1. a-InGaZnO4, reaction Zn-O + CH3OH → Zn-OCH3 + H-O of one molecule with one Zn-O bond, at one 1.99 Å bond picked as typical, with the attacked Zn bonded to 5 O, and the leaving O to 3 Zn and 1 Ga at angles of 101°, 105° and 132° to the bond, at the transition state: r2SCAN+rVV10 (remark: a learned potential made the glass; other bonds change too; a higher saddle may lie on the way) Bader charge on the attacked Zn atom 1.28 e, q_Bader(leaving O) -1.28 e, partial charge (Bader) on the molecule's O -1.20 e, q_Bader(transferred H) 0.64 e